First-principles data

LiCdInTe2Se [P1], P1 order with 56% unlike pairs
functional: hybrid DFT (HSE06)
energy relative to the Cm ordering: 12.55 meV per atom

Sr2HfAsO6 [P2_1/c]
functional: DFT-PBEsol
ΔHf: -2.70 eV atom⁻¹

monoclinic gadolinium orthoniobate, -2% uniaxial strain along [010]
functional: DFT (r2SCAN)
mean atomic volume: 12.6 A^3/atom

CdHgTe2 [P4/mmm]
functional: DFT (r2SCAN)
mean atomic volume: 28.2 A^3/atom